First-principles data

- pristine TiN (100) facet, surface N atom (bonded to 5 Ti, and to Co of the adsorbate; 0.1 Å below the adsorbate-free surface's top heavy atom) beside intact adsorbed CoCp(CO)2, adsorption density 0.86 nm⁻²: PBEsol ΔSCF on r2SCAN+rVV10 geometries (remark: its lab check passed, but had no case like this; partly dissociated, with a bond stretched by over 18%) N 1s core-level shift with respect to the substrate line 0.08 eV
- nitrided SiO2 on 4H-SiC(11-20), interstitial H (charge -1; 3.5 Å into the amorphous SiO2 from the interface; nearest its centre are H at 0.0 Å, Si at 1.5 Å and O at 2.2 Å) in a stack: PBEsol on HSE06 geometries (remark: atoms' shifts narrowly missed their lab check; one small model of the interface) initial-state shift in the 1s binding energy of one oxygen atom caused by the defect centered 3.6 Å away -0.67 eV, initial-state shift in the 2p binding energy of one silicon atom caused by the defect centered 3.7 Å away -0.53 eV, mean initial-state O 1s core-level shift (CLS) in binding energy due to the defect for 2 atoms at 3.8 Å from its centre -0.59 eV